Simulation summary

SnGaF$_5$ (space group Immm); r2SCAN shifted to the HSE06 gap; refractive index for 589 nm light polarised parallel to the a-axis 1.66; refractive index n$_b$ at 589 nm 1.65; n (E ∥ c, λ = 589 nm) 1.66
Ru$_7$Ti$_4$Ge$_6$ (space group Im-3m); r2SCAN meta-GGA; real part of the dielectric function at 633 nm 5.7; imaginary dielectric function ε$_2$(633 nm) 31
NbHf$_2$C$_3$ (space group Immm); r2SCAN meta-GGA; elastic constant C$_{44}$ 194 GPa; elastic constant C$_{55}$ 229 GPa; elastic constant C$_{66}$ 195 GPa
CuAu2InTe4 (space group I-42m); r2SCAN+rVV10; absorption cross section per particle volume (C$_{abs}$/V) for a small sphere immersed in water, 400 to 700 nm 13 μm²/μm³; absorption cross section per particle volume (C$_{abs}$/V) for a small sphere immersed in water, 700 to 1350 nm 20 μm²/μm³
ordered Ta$_{0.5}$Nb$_{0.5}$Mo (space group P4/mmm); r2SCAN meta-GGA; real part of the dielectric function at 633 nm -3.1; imaginary dielectric function ε$_2$(633 nm) 18
Ni$_2$Fe$_3$TiP$_6$O$_{24}$ (space group R3); r2SCAN+U; computed band gap 0.00 eV
Sc$_2$Ca$_2$Ge$_2$O (space group I4/mmm); HSE06 hybrid DFT; computed band gap 0.00 eV
Sr$_2$SiS$_8$O$_{28}$ (space group P2$_1$/c); r2SCAN meta-GGA; conduction-band effective mass at 18° from [10−1] 0.76 m_e; b-axis electron effective mass 0.78 m_e; conduction-band effective mass at 19° from [101] 0.81 m_e
Er$_2$PoS$_2$ (space group Immm); r2SCAN+rVV10 shifted to the HSE06 gap (remark: 4f levels left out); computed absorption onset energy minus bandgap 0.31 eV; threshold energy for direct absorption of 10 per micrometer 2.64 eV; coefficient of direct absorption for 589 nm light 0.00 per μm; ideal PCE at 0.5 μm absorber thickness (direct transitions only) 11.2 %
Nb$_3$SnO$_6$ (space group P6$_3$/mcm); r2SCAN meta-GGA; electric field gradient V$_{zz}$ at Sn -9.43 ×10²¹ V/m²; η of the EFG at Sn 0.00; electric field gradient V$_{zz}$ at O 2.09 ×10²¹ V/m²; η of the EFG at O 0.95; O quadrupolar coupling constant C$_Q$ (absolute value) 1.29 MHz; position of the highest-frequency peak in the oxygen NQR spectrum 0.345 MHz
Mo$_2$V$_4$Ti$_3$ (space group C2/m); r2SCAN meta-GGA; atomic volume 15.1 A^3/atom
Co$_2$Ni$_3$Li$_5$O$_{10}$ (space group P-1); r2SCAN+U shifted to the HSE06 gap; threshold energy for direct absorption of 10 per micrometer 1.46 eV; ideal PCE at 0.5 μm absorber thickness (direct transitions only) 32.3 %
SnMnTi (space group P6$_3$/mmc); r2SCAN meta-GGA; ω$_p$ 4.23 eV; square root of the mean-square Fermi velocity 4.54 ×10⁵ m/s; ρλ 13.7 ×10⁻¹⁶ Ω m²; ħω_p,min 3.43 eV; plasma frequency along the direction where it is highest 5.50 eV; resistivity–mean free path product along the best axis 9.52 ×10⁻¹⁶ Ω m²
Na3Ca2MoO6 (space group C2/m); r2SCAN+U shifted to the HSE06 gap; long-wavelength index of refraction 1.96; high-frequency dielectric constant ε$_∞$ 3.83; refractive index at 589 nm 2.13; birefringence Δn at long wavelengths 0.116; Δn at 589 nm 0.259; threshold energy for direct absorption of 1 per micrometer 2.10 eV
Mn5O9F (space group P1); r2SCAN+U+rVV10; heat of formation -1.83 eV per atom
In5S7 (space group C2/m); r2SCAN meta-GGA; reflectivity (450 nm) 24 %; reflectivity (550 nm) 28 %; reflectivity (633 nm) 27 %; reflectivity (650 nm) 26 %
Cu$_2$CaSiS$_4$ (space group I-42m); r2SCAN meta-GGA; nearest-neighbour Si–S distance 2.13 angstrom; nearest-neighbour Cu–S distance 2.34 angstrom; nearest-neighbour Ca–S distance 2.74 angstrom
AuSb$_2$S$_2$ (space group P2$_1$/m); r2SCAN+rVV10; real part of the dielectric function at 633 nm 8.1; imaginary dielectric function ε$_2$(633 nm) 10
PuFeSrO$_5$ (space group C2/c); r2SCAN+U shifted to the HSE06 gap; long-wavelength index of refraction 2.07; high-frequency dielectric constant ε$_∞$ 4.28; refractive index at 589 nm 2.16; birefringence Δn at long wavelengths 0.057; Δn at 589 nm 0.104; threshold energy for direct absorption of 1 per micrometer 2.82 eV
PuNiRbSe$_3$ (space group P2$_1$/m); r2SCAN+rVV10; mean energy of the filled plutonium 5f states measured from the Fermi level -1.24 eV; number of electrons in occupied 4p states per Se atom 4.6; mean energy of the filled selenium 4p states measured from the Fermi level -2.79 eV
half-Heusler PtMnSb; r2SCAN meta-GGA; d ln M/d ln V 0.33; bulk modulus 118 GPa
AgCu$_2$Sr$_2$ (space group Immm); r2SCAN meta-GGA; mean net atomic charge of Sr from Bader analysis 1.25 e; mean net atomic charge of Cu from Bader analysis -0.78 e; mean net atomic charge of Ag from Bader analysis -0.94 e
BaCaCo2Fe2O7 (space group P1); r2SCAN+U; nearest-neighbour Fe–O distance 1.83 angstrom; nearest-neighbour Co–O distance 1.92 angstrom; nearest-neighbour Ca–O distance 2.26 angstrom; nearest-neighbour Ba–O distance 2.74 angstrom
Mn3Cr4CmO12 (space group Im-3); r2SCAN+U shifted to the HSE06 gap; threshold energy for direct absorption of 10 per micrometer 3.70 eV; coefficient of direct absorption for 589 nm light 0.00 per μm; ideal PCE at 0.5 μm absorber thickness (direct transitions only) 2.2 %